{"compound": "Ti₅TaRu₆", "space_group": "Immm, orthorhombic", "method": "HSE06", "average DOS within approximately ±0.4 eV of the Fermi level [states/eV per atom]": 0.219}
{"compound": "trirutile Ta₂VO₆", "system": "sulfur substitutional on oxygen (S_{O}) (site 2 of 2), 1 in 24", "method": "r²SCAN+D3(BJ)", "remark": "not the ground state", "net spin magnetic moment per cell [μB]": 12, "highest spin moment of any atom [μB]": 2.249}
{"compound": "TaMo₃", "space_group": "Immm, orthorhombic", "method": "HSE06", "calculated energy gap [eV]": 0.0}
{"compound": "MgZrAu6", "space_group": "C2/m", "system": "Hf substituting for Zr, 1 in 4", "method": "optPBE-vdW", "average DOS within approximately ±0.4 eV of the Fermi level [states/eV per atom]": 0.381}
{"compound": "ScPdCuSn", "space_group": "F4̄3m, cubic", "system": "(110) surface plane, 6.8 Å film", "method": "HSE06", "calculated energy gap [eV]": 0.0}
{"compound": "CrNbCN", "space_group": "R3m, rhombohedral", "system": "molybdenum substitutional on niobium (Mo_{Nb}), 1 in 7", "method": "r²SCAN", "remark": "doubtful", "substitutional energy [eV]": 1.6}
{"compound": "GaB₄P₄Sb", "space_group": "I4̄, tetragonal", "method": "HSE06", "unit-cell edge length a [Å]": 7.626, "cell parameter along the c axis [Å]": 4.865, "volumetric mass density [g/cc]": 4.210, "average distance from each atom to its closest neighbor [Å]": 2.040, "average distance from P to its 3 nearest neighbors [Å]": 1.982}
{"compound": "ScInF₄", "space_group": "P1̄, triclinic", "system": "gallium substitutional on scandium (Ga_{Sc}), 1 in 6", "method": "GAM", "remark": "doubtful: it includes the strain energy of another functional's geometry", "substitutional energy [eV]": 4.5}